First-principles data

Task: estimate the DFT-r2SCAN result for an O atom (bonded to 2 In and 1 Ga; 3.76 Å from the defect) at interstitial H (charge +1; as a hydroxyl; nearest metals Ga at 2.3 Å, Ga at 2.3 Å, Zn at 2.5 Å, In at 2.9 Å and In at 3.0 Å) in a-InGaZnO₄ at a low density of 5.53 g/cm³ (remark: such values missed their lab check; a learned potential made the glass; includes a lasting rearrangement of the glass).
Answer: quadrupole coupling C_Q of ¹⁷O 5.47 MHz and field-gradient asymmetry η 0.22

Task: estimate the r2SCAN+rVV10 result for an N atom (in C5H15N2Si; bonded to 2 C and Si) of the adsorbed product of the step O-H* + SiMe2(NMe2)2 → O-SiMe(NMe2)2* + CH4 on SiO₂(101) (α-cristobalite, single SiOH: 4.9 nm⁻²) (coverage 0.61 per nm²) (remark: the product may have lower forms).
Answer: bond length N-C 1.45 Å, bond length N-Si 1.70 Å and height above the adsorbate-free surface's top heavy atom 2.5 Å